## farringtonite Mg3(PO4)2 in P21/c, (110) surface plane
r2SCAN results
ionization energy: 7.2 eV